r²SCAN+rVV10 run on TlI₃ (space group Pnma) finished: net magnetization = 0.00 Bohr magnetons per atom
r2SCAN run on Y₂Co₃Ni (space group C2/c) finished: density = 7.41 g/cc, E_hull (compound itself excluded from the hull) = 62 meV/atom, E_coh = 4.66 eV/atom, total density of states (TDOS) at EF = 0.52 per eV per atom
r²SCAN+rVV10 run on Tl₂Pb₂Te₃ (space group Fdd2) finished: theoretical band gap = 0.86 eV
the learned potential PET-MAD, at its own relaxed structure and not DFT's run on TiTc4Si3 (space group I4/mmm) finished: relaxed volume (MLIP only) = 13.15 Å3/atom, formation energy after relaxation with a machine-learned potential only = -0.532 eV/atom, ML-predicted energy above hull at the ML-relaxed geometry = 93 meV/atom
r²SCAN+U run on SrFe₂O₄ (space group Cmmm) finished: theoretical band gap = 2.33 eV
r²SCAN+rVV10 run on LuHfN₂Br (space group R3̄m) finished: cell volume per atom = 17.6 Å3/atom
r2SCAN run on K3YIr2O9 (space group P63/mmc) finished: cell volume per atom = 13.9 Å3/atom
PBE run on K₂ZnO₂ (space group I4/mmm) finished: theoretical minimum direct energy gap = 2.07 eV
r²SCAN+rVV10 run on CsMgScSe₃ (space group Cmcm) finished: formation energy from the elements = -1.72 eV/atom
r2SCAN run on AcPtGe (space group I4₁md) finished: formation energy from the elements = -1.17 eV/atom
r²SCAN+U run on NaTiF₄ (space group Pbcn) finished: maximum on-site magnetic moment = 0.69 μB, volume magnetization μ0M = 0.00 T, energy by which FM order is favored over the best competing order = -6 meV per magnetic atom
r²SCAN+rVV10 run on Ni₂Te (space group R3̄m) finished: cell volume per atom = 17.4 Å3/atom